## lithium scandium oxide LiScO₂ (P6̄m2)
PBEsol0 results
theoretical band gap: 5.4 eV

## magnesium zinc telluride MgZnTe₂ (R3m)
GW (G₀W₀@PBE) results
theoretical band gap: 2.4 eV

## SnSiO₄ (Cmmm)
GW (G₀W₀@PBE) results
theoretical band gap: 3.7 eV

## AgIn₄AuSn₄ intermetallic (C2), (010)-plane biaxial strain: +0.8%
GGA-PBE results
theoretical band gap: 0.0 eV

## rock-salt AgI
PBE+D3(BJ)+SOC results
theoretical band gap: 0.2 eV
lab value: AgI (wurtzite, P63mc): band gap 2.8 eV (300 K)

## Ni₃Cu₃Sn₂ intermetallic (Pm), -2% uniaxial strain parallel to [100]
rev-vdW-DF2 results
theoretical band gap: 0.0 eV

## ZnSiN₂ (P3m1)
GW (G₀W₀@PBE) results
theoretical band gap: 1.7 eV

## W₂Mo₂Se₅Te₃ (P3m1)
DFT-LDA results
remark: doubtful: the gap is so narrow that the bands may be crossed or inverted
theoretical band gap: 0.1 eV